Calculated properties

Formula & Space group & Theory & Result \\
\hline
Mg$_4$Ag$_3$Bi & R$\bar{3}$m & r2SCAN meta-GGA & mean Bader basin volume (Mg) 6.8 Å³; mean Bader basin volume (Ag) 30.3 Å³; mean Bader basin volume (Bi) 46.5 Å³ \\
Hf2Te & C2/m & r2SCAN meta-GGA & mean Bader basin volume (Hf) 19.6 Å³; mean Bader basin volume (Te) 32.9 Å³ \\
La3Ir2Ga4 & C2/m & r2SCAN meta-GGA & mean Bader basin volume (La) 21.8 Å³; mean Bader basin volume (Ir) 27.7 Å³; mean Bader basin volume (Ga) 20.6 Å³ \\
tin sesquioxide & C2/m & r²SCAN+rVV10 & mean Bader basin volume (Sn) 16.7 Å³; mean Bader basin volume (O) 15.0 Å³ \\
KNa4SbO5 & C2/m & r2SCAN meta-GGA & mean Bader basin volume (K) 21.9 Å³; mean Bader basin volume (Na) 8.9 Å³; mean Bader basin volume (Sb) 9.9 Å³; mean Bader basin volume (O) 18.1 Å³ \\
Tl$_2$CdI$_2$Cl$_2$ & I4/mmm & r²SCAN+rVV10 & mean Bader basin volume (Tl) 32.0 Å³; mean Bader basin volume (Cd) 15.8 Å³; mean Bader basin volume (I) 48.9 Å³; mean Bader basin volume (Cl) 26.8 Å³ \\
Ba$_3$Pd$_2$ & R$\bar{3}$c & r2SCAN meta-GGA & mean Bader basin volume (Ba) 37.2 Å³; mean Bader basin volume (Pd) 44.4 Å³ \\
VSbS4 & C2/m & r²SCAN+rVV10 & mean Bader basin volume (V) 9.5 Å³; mean Bader basin volume (Sb) 15.2 Å³; mean Bader basin volume (S) 25.5 Å³ \\
V$_2$CrNi & P4/mmm & r2SCAN meta-GGA & mean Bader basin volume (V) 10.8 Å³; mean Bader basin volume (Cr) 13.3 Å³; mean Bader basin volume (Ni) 14.6 Å³ \\
Sr3V2O3S4 & P63 & r2SCAN meta-GGA & mean Bader basin volume (Sr) 18.2 Å³; mean Bader basin volume (V) 8.7 Å³; mean Bader basin volume (O) 16.3 Å³; mean Bader basin volume (S) 29.4 Å³ \\
La$_2$CuGe$_3$ & Fmmm & r2SCAN meta-GGA & mean Bader basin volume (La) 23.3 Å³; mean Bader basin volume (Cu) 17.7 Å³; mean Bader basin volume (Ge) 23.8 Å³ \\
Sc$_3$Mg$_3$IrGe$_2$ & P$\bar{6}$2m & r2SCAN meta-GGA & mean Bader basin volume (Sc) 12.6 Å³; mean Bader basin volume (Mg) 6.1 Å³; mean Bader basin volume (Ir) 44.7 Å³; mean Bader basin volume (Ge) 35.3 Å³ \\
Au2HfIn & Fm-3m & r2SCAN meta-GGA & mean Bader basin volume (Au) 22.8 Å³; mean Bader basin volume (Hf) 13.9 Å³; mean Bader basin volume (In) 16.9 Å³ \\
La$_2$Ni$_4$SbAs$_3$ & P$\bar{4}$m2 & r2SCAN meta-GGA & mean Bader basin volume (La) 20.8 Å³; mean Bader basin volume (Ni) 13.8 Å³; mean Bader basin volume (Sb) 21.3 Å³; mean Bader basin volume (As) 20.1 Å³ \\
C$_{18}$H$_{12}$N$_2$O$_2$Pt & P2$_1$/c & r²SCAN+rVV10 & mean Bader basin volume (N) 11.2 Å³; mean Bader basin volume (H) 6.6 Å³; mean Bader basin volume (Pt) 19.8 Å³; mean Bader basin volume (C) 10.2 Å³; mean Bader basin volume (O) 14.5 Å³ \\
Ta$_2$V$_3$Mo$_4$ & C2/m & r2SCAN meta-GGA & mean Bader basin volume (Ta) 16.9 Å³; mean Bader basin volume (V) 11.6 Å³; mean Bader basin volume (Mo) 17.4 Å³ \\
RaFeN$_3$ & Cmcm & r2SCAN meta-GGA & mean Bader basin volume (Ra) 27.8 Å³; mean Bader basin volume (Fe) 10.1 Å³; mean Bader basin volume (N) 14.1 Å³ \\
Rb2SrMgBi2 & Pmc21 & r²SCAN+rVV10 & mean Bader basin volume (Rb) 30.5 Å³; mean Bader basin volume (Sr) 22.6 Å³; mean Bader basin volume (Mg) 10.2 Å³; mean Bader basin volume (Bi) 63.7 Å³ \\
Sc$_3$AsTe$_2$ & C2/c & r2SCAN meta-GGA & mean Bader basin volume (Sc) 12.1 Å³; mean Bader basin volume (As) 32.2 Å³; mean Bader basin volume (Te) 37.2 Å³ \\
Hf$_6$CoAl$_2$ & P$\bar{6}$2m & r2SCAN meta-GGA & mean Bader basin volume (Hf) 18.1 Å³; mean Bader basin volume (Co) 20.3 Å³; mean Bader basin volume (Al) 22.8 Å³ \\
Sc$_2$BiSe & R3m & r2SCAN meta-GGA & mean Bader basin volume (Sc) 12.6 Å³; mean Bader basin volume (Bi) 38.5 Å³; mean Bader basin volume (Se) 31.2 Å³ \\
Pd$_2$RhS$_2$ & Ibam & r2SCAN meta-GGA & mean Bader basin volume (Pd) 15.8 Å³; mean Bader basin volume (Rh) 14.0 Å³; mean Bader basin volume (S) 15.9 Å³ \\
Li$_3$InU$_3$Se$_8$ & R$\bar{3}$m & r2SCAN meta-GGA & mean Bader basin volume (Li) 4.1 Å³; mean Bader basin volume (In) 17.1 Å³; mean Bader basin volume (U) 21.8 Å³; mean Bader basin volume (Se) 35.6 Å³ \\
VCr2Ru & F-43m & r2SCAN meta-GGA & mean Bader basin volume (V) 10.2 Å³; mean Bader basin volume (Cr) 11.8 Å³; mean Bader basin volume (Ru) 19.3 Å³ \\